PET-OMAD-S (machine-learned potential) run on BiMgBaBr in R-3m finished: formation enthalpy = -1.26 eV/atom